Calculated properties

We ran r2SCAN+rVV10 on a neutral S vacancy in 1T-PtS2 (space group P-3m1) (S-rich) and found that its formation energy is 2.08 eV.

We ran r²SCAN on Ca4NiO6 (space group R-3c, no. 167) and found that its electronic permittivity by r2SCAN is 4.99.

When LuTi15O32 (space group P-4m2, no. 115) is calculated with r2SCANh, the formation energy is -3.31 eV per atom.

When MgZn15Ti16O48 (space group R3, no. 146) is calculated with HSEsol, the net magnetic moment is 0.00 μB per atom.

We ran r²SCAN on V_O^{0} in Sm3GaO6 (space group Cmc2_1, no. 36) (oxygen chemical potential at its upper limit) and found that its formation energy is 5.09 eV.

When SrNdAlO4 (space group Cmcm, no. 63) is calculated with HSE (remark: 4f moments left out), the net magnetic moment is 0.00 μB per atom.

When BaPdGe2 (space group Pmmn, no. 59) is calculated with r²SCAN, the calculated band gap is 0.00 eV.

When Mg8Hg3ReS12 (space group P1, no. 1) is calculated with r²SCAN, the volume is 23.4 Å³ per atom.

When Sc3ZrN4 (space group Cmmm, no. 65) is calculated with r²SCAN, the formation energy is -2.16 eV per atom.

We ran DD-RSH-CAM with spin-orbit coupling on Ba2Zr7O16 (space group R-3, no. 148) and found that its calculated excess of the least direct gap over the band gap by DD-RSH-CAM is 0.24 eV.

We ran HSE on CdSnSbP (space group Cc, no. 9) and found that its net magnetic moment is 0.00 μB per atom.

When NaAg7Cd4Ge4S16 (space group P1, no. 1) is calculated with r²SCAN, the density is 4.54 g/cm³, the energy above competing phases is 8 meV/atom and the cohesive energy is 3.26 eV/atom.

We ran r²SCAN on the (112) surface plane of ZrAl2Si (space group I-4m2, no. 119) and found that its adsorption energy of H by r2SCAN is -0.605 eV, its adsorption energy of CO by r2SCAN is -1.42 eV and its adsorption energy of H less that of CO by r2SCAN is 0.82 eV.

We ran r2SCAN+rVV10 on potassium hexabromohafnate (K2HfBr6) (space group P2_1/c, no. 14) and found that its density is 4.24 g/cm³, its energy above competing phases is -64 meV/atom and its cohesive energy is 3.76 eV/atom.

We ran HSE06+D3 on gallium(III) antimonide (GaSb) and found that its calculated band gap is 1.11 eV. As measured, it has a band gap of 0.7 eV (cubic, 300 K).

We ran r2SCAN+rVV10 on La3YO6 (space group Ia-3, no. 206) and found that its shear modulus is 45 GPa and its Young's modulus is 121 GPa.

When O3-nickel(IV) oxide is calculated with r2SCAN+U, the net magnetic moment is 0.00 μB per atom.

When Sr3Ga2As4 (space group C2/c) is calculated with r2SCAN+rVV10, the formation energy is -1.06 eV per atom.

When La2Pd4GaGe3 (space group P-4m2, no. 115) is calculated with r²SCAN, the density is 8.46 g/cm³, the energy above competing phases is -6 meV/atom, the cohesive energy is 4.77 eV/atom and the states at Fermi level is 0.57 per eV per atom.

When Al_i in HgCd4Te5 (space group R3m, no. 160) is calculated with r2SCAN+rVV10, the volume that one added Al atom takes up is 25.2 Å³ and the change of the cell's net moment with one Al atom added is 0.00 μB.

When InSb7(PO4)8 (space group Cm, no. 8) is calculated with an optimally tuned hybrid (PBE-based), the tuned share of exact exchange at short range is 30.8 % and the spread of the Wannier function that it's tuned on is 0.96 Å².

We ran r2SCAN+rVV10 on tetradymite-type Bi2Te2Se (space group R-3m, no. 166) and found that its net magnetic moment is 0.00 μB per atom.

When sodium tellurate(IV) (Na2TeO3) (space group P2_1/c, no. 14) is calculated with evGW0, the calculated band gap is 6.00 eV.

We ran r²SCAN on BiSc(BO3)2 (space group R-3, no. 148) and found that its density is 5.41 g/cm³, its energy above competing phases is -4 meV/atom and its cohesive energy is 6.21 eV/atom.